Computed values

gas-phase bond fission of InBrI yielding InBr + I by CCSD(T)//ωB97X-D3(BJ) (remark: not checked against measurements) → bond dissociation energy (BDE) at 0 K 0.79 eV
magnesium oxide (MgO) (space group Fm-3m), Sr_Mg defect, neutral by r²SCAN → Sr self-force constant (same in all directions) 20.5 eV/Å²